With PBEsol on rescaled r2SCAN geometries, we obtain for the Zn_Cu + O_i defect complex in copper (Cu) (space group Fm-3m, no. 225) (108-atom host supercell) (remark: not checked against measurements; only an order of magnitude, with no vibrational entropy) a log10 of the equilibrium pairing constant (the pairs' concentration over the product of the lone atoms', all per host atom, in dilute solution at 100 °C) of 1.9 and a log10 of the equilibrium pairing constant (the pairs' concentration over the product of the lone atoms', all per host atom, in dilute solution at 400 °C) of 1.7.
Calculations on the Σ33 (714)[11-2] symmetric tilt grain boundary in bcc Ta with LAK + Landauer transport (remark: the same calculation in r2SCAN missed its lab check) yield a specific resistance of 1.16 fΩ m², a mean electron reflection probability of 65.6 % and a Landauer conductance per area of 0.5674 ×10¹⁵ S/m².
With r2SCAN+rVV10, we obtain for the reaction MoO2Cl* + H2 → MoHOCl(OH)* on AlN(0001) (3 NH2 + 1 NH3 on every four surface Al atoms) with the surface product of N-H* + MoO2Cl2 → N-MoO2Cl* + HCl (1.00 nm² supercell) (remark: the polar slab has an unscreened field; the precursor's own reaction is doubtful; the reference surface relaxed to a lower form) a length of the new H-O bond in the product of 0.96 Å and a length of the new Mo-H bond in the product of 1.75 Å.
Calculations on the reaction [C4H7O]* + RuCp2 → C5H5* + [C4H7O]Ru(C5H5)* (RuCp2 = bis(cyclopentadienyl)ruthenium) at a full inhibitor layer of butanal (bound by butanal → C4H7O* + ½ H2; 5.6 per nm²), less one molecule per cell, on clean (100) surface of TiN (1.78 nm² supercell) with optB88-vdW//r2SCAN+rVV10 (remark: not checked against measurements; from a constrained structure, not a true saddle; the constraint may raise the top) yield a transition-state energy (relative to the separated reactants) of 2.73 eV and an activation barrier (from the adsorbed state) of 3.48 eV.
Calculations on the reaction Zn-O + H2O → Zn-OH + H-O of one molecule with one Zn-O bond in amorphous Zn2SiO4 (at one 1.96 Å bond picked as typical, with the attacked Zn bonded to 4 O, and the leaving O to 1 Si and 2 Zn at angles of 113° and 121° to the bond, with the molecule beside it, before it reacts) with r2SCAN+rVV10 (remark: a learned potential made the glass; other bonds change too) yield a distance from the attacked Zn to the leaving O of 1.94 Å, a distance from the attacked Zn to the molecule's O of 2.03 Å, a distance from the molecule's O to the transferred H of 1.02 Å and a distance from the leaving O to the transferred H of 3.10 Å.
With harmonic transition-state theory on optB88-vdW//rev-vdW-DF2, we obtain for the splitting of Al(C2H5)(CH3)* into Al(CH3)* and C2H5* on the Al3Ta(110) surface with aluminum as the outermost layer (remark: the same calculation in rev-vdW-DF2 missed its lab check on barriers) a log10 of the forward rate constant in s⁻¹ (200 °C) of 11.1, a log10 of the forward rate constant in s⁻¹ (300 °C) of 11.6, a log10 of the forward rate constant in s⁻¹ (400 °C) of 11.7 and a log10 of the backward rate constant in s⁻¹ (300 °C, per site at unit coverages) of 13.1.
With r2SCAN on r2SCAN+rVV10 geometries, we obtain for a surface Al atom (bonded to 6 Al, and to Cl of the adsorbate; 0.4 Å above the adsorbate-free surface's top heavy atom) beside adsorbed atomic Cl on bare (111)-oriented aluminum surface (areal coverage of 0.91 per square nanometer) a Bader charge of Al (ground state) of 0.83 e and a Bader charge of Al (with the core hole, counting its charge) of -0.37 e.
Calculations on a Zn atom (bonded to 4 O; to 5 O without the defect; 2.40 Å from the defect) at an O vacancy (charge 0; the missing O was bonded to 3 In and 1 Zn; nearest metals In at 1.7 Å, In at 2.1 Å, Zn at 2.4 Å, In at 2.7 Å and Zn at 3.1 Å) in amorphous In-Ga-Zn oxide (In:Ga:Zn = 4:2:3) with HSE06 on r2SCAN geometries (remark: such values missed their lab check; a learned potential made the glass; it may ionize in a larger cell) yield a quadrupole coupling C_Q of ⁶⁷Zn of 37.4 MHz.
With ωB97M(2)//PBE0-D3(BJ), we obtain for the gas-phase reaction Ta(O)Et3 → Ta(O)HEt2 + C2H4 (remark: not checked against measurements) a reaction enthalpy at 298 K of 125.2 kJ/mol.
With r2SCAN, we obtain for a Zn atom (bonded to 3 O; to 4 O without the defect; 2.57 Å from the defect) at an O vacancy holding two H (charge 0; as two H on metals; the missing O was bonded to 1 In and 3 Zn; nearest metals Zn at 1.8 Å, In at 2.1 Å, Zn at 2.1 Å, Zn at 2.6 Å and Zn at 3.5 Å) in amorphous In-Ga-Zn oxide (In:Ga:Zn = 1:1:2) (remark: such values missed their lab check; a learned potential made the glass) a quadrupole coupling C_Q of ⁶⁷Zn of 48.5 MHz and a field-gradient asymmetry η of 0.41.
Calculations on a substrate-free ZrO2 film 8 cation layers thick, cut parallel to the (011) plane of the monoclinic P21/c crystal (3 O replaced by NH on each surface per 38 Å² cell) with r2SCAN+rVV10 (remark: not checked against measurements) yield an effective coordination number in cation layer 1 (counted from the surface, mean of both faces) of 5.3, an effective coordination number in cation layer 2 (counted from the surface, mean of both faces) of 6.3, an effective coordination number in cation layer 3 (counted from the surface, mean of both faces) of 6.7 and an effective coordination number in cation layer 4 (counted from the surface, mean of both faces) of 6.7.
Calculations on the fourth transition state in the aqueous cleavage of the Si-N bond of Si(NHSiH3)(NH2)2-NHSiH3 (a cluster model of silicon nitride) by water (helped by H3PO4) (3 further explicit waters, etchant at 1 mol/L, associative path; at this point: H transfer) with ωB97M-V/SMD//B3LYP-D4 yield a Si-N Wiberg bond order (bond to the leaving group) of 0.62, an intrinsic atomic orbital charge on the central Si of 1.74 e and an intrinsic atomic orbital charge on the leaving N of -1.07 e.
With scalar-relativistic r2SCAN, we obtain for a single gas-phase pair of neutral Cd and Ir atoms (energetically lowest electronic state obtained) a highest occupied orbital energy (0.4 Å apart) of -4.21 eV, a highest occupied orbital energy (0.45 Å apart) of -4.94 eV, a highest occupied orbital energy (0.5 Å apart) of -4.88 eV, a highest occupied orbital energy (0.6 Å apart) of -6.23 eV, a highest occupied orbital energy (0.7 Å apart) of -6.14 eV and a highest occupied orbital energy (0.8 Å apart) of -6.27 eV.
With HSE06, we obtain for substitutional S (S_Te) in trigonal tellurium (chemical potentials referenced to the elemental phases) (remark: an unsure finite-size correction; not checked against measurements) a formation energy with Fermi level in mid gap of 0.29 eV, a most stable charge with Fermi level in mid gap of 0.00 e and a formation energy with Fermi level at valence band top (charge 0) of 0.29 eV.
Calculations on the reaction RuOF* → RuO* + F* on Ru(0001) precovered with 13.8 Zn per nm² (1.02 nm² cell) with rev-vdW-DF2 (remark: this method missed its lab check on clean surfaces' barriers; the surface itself rearranges) yield a reverse activation barrier from the separately adsorbed products of 0.71 eV.
Calculations on an individual Cu adatom at the Ir(111) B-step with triangular microfacets with transition-state theory on r2SCAN+rVV10 (remark: this method missed its lab check on barriers; the program warned about an electronic state; only a scale, as the barrier is under 3 kT) yield a rate per path of hopping on the terrace (400 °C) of 1.2e+11 s⁻¹.
Calculations on an O atom (bonded to 3 In and 1 Zn; 3.22 Å from the defect) at interstitial H (charge +1; as a hydroxyl; nearest metals Zn at 2.5 Å, Zn at 2.6 Å, Ga at 2.7 Å, In at 2.7 Å and In at 2.9 Å) in a-InGaZnO (In:Ga:Zn = 2:2:1) with r2SCAN (remark: not checked against measurements; a learned potential made the glass; without the cell's charged background, about 0.2 eV higher per unit of positive charge; with the core hole its sign may differ) yield an initial-state O 1s binding-energy shift (relative to its element's mean in the defect-free film) of 0.34 eV and an initial-state O 1s binding-energy shift (relative to the same atom without the defect) of 0.39 eV.
Calculations on gaseous NiCp(OH) (name: (cyclopentadienyl)(hydroxo)nickel) with r2SCAN-D4//ωB97X-D3(BJ) (remark: not checked against measurements) yield a vertical ionization energy of 7.97 eV and an adiabatic ionization energy of 7.70 eV.
Calculations on the band of the bend of GeH bonded to Ge and Si (the lower in wavenumber of 2 such; one mode per cell) at the reacting site after the step GeH3* → GeH* + H2(g) (at the two atoms of one dimer (Ge-GeH3 and Ge-H)) on otherwise H-terminated Si(001)-2×1 (cell area 2.4 nm²) with rev-vdW-DF2 (remark: the product may have lower forms) yield a harmonic wavenumber of 454 cm-1.
With r2SCAN+rVV10, we obtain for NMe3 adsorbed on α-cristobalite SiO2(101) with 2.4 OSiMe3 and 2.4 OH per nm² (intact molecule, surface coverage 0.61 nm^-2) (remark: not checked against measurements; distant slab atoms move, so it may depend on the cell's size; one of several forms of this termination) an adsorption energy (negative if bound) of -0.64 eV.
Calculations on the aqueous equilibrium [WO2(OH)2(H2O)2] + C3H4O4 ⇌ [WO2(C3H3O4)(OH)(H2O)] + 2 H2O (ligand, in any protonation state: malonate) with LC-ωPBE-D3(BJ)/SMD//B3LYP-D4 with no outer waters (remark: not checked against measurements, and ωB97M-V/SMD's mean absolute error on binding constants is 8.1 log units) yield a log10 of the equilibrium constant at 25 °C of 2.2.
With PBEsol on r2SCAN geometries, we obtain for Y on Hf's site (2.8 Å into the monoclinic HfO2(010) from the electrode's outer plane; nearest its centre are Y at 0.0 Å, O at 2.1 Å and O at 2.2 Å) in a stack of monoclinic HfO2(010) between TiN(001) electrodes (remark: atoms' shifts narrowly missed their lab check; one small model of the interface; the stack has a lower, rebuilt form) an initial-state O 1s binding-energy shift caused by the defect (one atom 2.1 Å from the defect's centre) of -0.48 eV, an initial-state O 1s binding-energy shift caused by the defect (one atom 2.2 Å from the defect's centre) of -0.34 eV, an initial-state O 1s binding-energy shift caused by the defect (one atom 2.3 Å from the defect's centre, the 3rd highest in value of 3 sorts there) of -0.28 eV, an initial-state O 1s binding-energy shift caused by the defect (one atom 2.3 Å from the defect's centre, the 2nd highest in value of 3 sorts there) of -0.08 eV, an initial-state O 1s binding-energy shift caused by the defect (one atom 2.3 Å from the defect's centre, the highest in value of 3 sorts there) of -0.02 eV and an initial-state O 1s binding-energy shift caused by the defect (one atom 2.4 Å from the defect's centre) of -0.31 eV.
Calculations on the reaction B-N + H2 → B-H + H-N of one molecule with one B-N bond in a-SiBCN (8 at.% H, Si28B24N54C8H10 supercell) (selected typical bond: 1.46 Å, target B coordination: 2 N and 1 C, leaving N coordination: 2 B and 1 Si, angles to the bond at that N: 113°, 137°) with r2SCAN+rVV10 (remark: barely checked against measurements; the glass is a bond-switching model; other bonds change too; this glass's gap and easiest reactions may be those of defects; probably about 0.2 eV too low, to judge by coupled cluster on molecules) yield a transition-state energy (relative to the free gas and the empty glass) of 1.81 eV and an activation barrier (from the molecule's lowest state beside the bond) of 1.97 eV.
With r2SCAN-D4//ωB97X-D3(BJ), we obtain for the gas-phase ion-pair formation e⁻ + InCl3(NCMe) → InCl3⁻ + MeCN⁺ + e⁻ (NCMe: acetonitrile) (remark: not checked against measurements) a thermochemical threshold energy at 0 K of 10.09 eV.